Computed values

Compound  Space group  System  Method  Energy of a vacancy of N with the RPA's correction [eV]
Sr3BN3  No. 123  neutral vacant nitrogen site  r2SCAN with the RPA's correction  2.54
Hf3N4  Fd-3m  neutral N vacancy  r2SCAN with the RPA's correction  3.71